Calculated properties

1. ordered Na₁.₅Li₁.₅Bi [P-6m2], Sb substitutional on Bi (SbBi) (next to 2 Li and 9 Na), substituted fraction x = 1/6: PET-OMat-S+D3(BJ) (machine-learned potential) substitution energy E_sub -0.37 eV
2. Li2S [Immm], P substituting for S, under +3.6% of biaxial strain in the (110) plane, 1 in 8: PET-OMat-S (machine-learned potential) substitution energy E_sub 3.20 eV
3. TiSiC₂ [P3m1], Ta substitutional on Ti (TaTi) (site 2 of 3), substituted fraction x = 1/9: MACE-MPA-0 (machine-learned potential) substitution energy E_sub 0.20 eV
4. WSiC2 [P63mc], P substituting for C (4-fold site), 1 in 16: DFT-PBE substitution energy E_sub -0.50 eV
5. Na₂CuTiS₄ [P-6m2], Ta substitutional on Ti (TaTi), substituted fraction x = 1/4: DFT-PBE (remark: doubtful: it includes the strain energy of another functional's geometry) substitution energy E_sub 0.60 eV
6. In₅AlAs₆ [P3m1], Pb substitutional on In (PbIn) (site 1 of 5), substituted fraction x = 1/15: MACE-MPA-0 (machine-learned potential) substitution energy E_sub 0.98 eV
7. ordered Ga₂.₅Al₀.₅N₂As [P3m1], Se substitutional on N (SeN) (site 2 of 4), substituted fraction x = 1/12: WC (remark: doubtful: it includes the strain energy of another functional's geometry) substitution energy E_sub 0.28 eV
8. ordered Hf₀.₅Zr₀.₅S₁.₅Se₀.₅ [P3m1], As substitutional on S (AsS) (site 1 of 3), substituted fraction x = 1/12: DFT-PBE (remark: doubtful: it includes the strain energy of another functional's geometry) substitution energy E_sub 2.78 eV
9. GaP [I-4m2], Se substituting for P, under +2.4% of biaxial strain in the (001) plane, 1 in 16: DFT-PBE substitution energy E_sub 0.66 eV
10. Cu2Sb [P4/nmm], Pd substituting for Cu (12-fold site), 1 in 16: PET-OMat-S (machine-learned potential) substitution energy E_sub -0.78 eV
11. ordered Mg₀.₂₅Zn₀.₇₅O [R-3m], N substitutional on O (NO) (next to 6 Zn), substituted fraction x = 1/16: DFT (r2SCAN) (remark: doubtful: it includes the strain energy of another functional's geometry) substitution energy E_sub 4.70 eV
12. GaAl₂N₃ [P3m1], In substitutional on Ga (InGa) (site 2 of 2), substituted fraction x = 1/8: DFT (LDA) (remark: doubtful: it includes the strain energy of another functional's geometry) substitution energy E_sub 1.94 eV